First-principles data

rhombohedral Mg2Zn3S3Te2(11-20) surface in R3m, 6.1-Å-thick slab
functional: HSE06
electron affinity: 3.00 eV

monoclinic ordered PtSe1.8Te0.2 in Cm, isolated sheet, 1L
functional: BEEF-vdW
remark: doubtful
electron affinity: 4.66 eV

monoclinic Pt3TeS2Se3 in Cm, isolated sheet, 1L
functional: HSE06+D3(BJ)
remark: doubtful
electron affinity: 4.00 eV

pyrite-type PbO2(001) surface in Pa-3, 5.4-Å-thick slab
functional: PBEsol+D3(BJ)
electron affinity: 6.67 eV

orthorhombic Cs3VO2S2(100) surface in Imm2, 9.8-Å-thick slab
functional: HSE06
electron affinity: 2.07 eV

monoclinic Ge3As2P in C2/m, isolated sheet, thickness of 2 layers
functional: PBEsol+D3(BJ)
electron affinity: 3.91 eV

tetragonal ordered Rb0.8K0.2I(001) surface in I4/mmm, 18.1-Å-thick slab
functional: LDA
electron affinity: 2.28 eV

monoclinic LaYO4(010) surface in Cm, 5.9-Å-thick slab
functional: r2SCAN+D3(BJ)
electron affinity: 0.96 eV